Computed values

crystal	space group	system	method	result
Cu2CdSiS2Se2	Fmm2	-	OFR2	computed smallest direct gap 0.856 eV
HfSn4Se10	P-3m1	+1% biaxial strain in the (0001) plane, other dimensions held	rev-vdW-DF2	hole mass (harmonic mean over directions) 0.570 m_e; energy relative to the unstrained cell 1.966 meV/atom; mean in-plane stress, positive in tension 1.233 GPa
TaZr5	P-62m, hexagonal	-	r²SCAN	density 7.846 g/cm³; mean distance to the nearest neighbour 3.089 Å; lattice constant a 5.524 Å; lattice constant c 5.103 Å; mean distance from the Zr site to its 12 nearest neighbours 3.174 Å
C2H6N10O2	P-1, triclinic	pressure: 6 GPa	rVV10	lowest optical phonon at the zone centre (negative if imaginary) 72.38 cm⁻¹